W(110) (clean surface), surface W atom (bonded to 10 W, and to O of the adsorbate; 0.1 Å above the adsorbate-free surface's top heavy atom; one of 2 alike) beside intact adsorbed acetylacetone (enol), coverage 0.88 per nm² by PBEsol ΔSCF on r2SCAN+rVV10 geometries (remark: its lab check passed, but had no case like this) => W 4f7/2 binding energy (referenced to the Fermi level, calibrated to one measured line) 31.41 eV, W 4f7/2 BE shift from the substrate signal 0.02 eV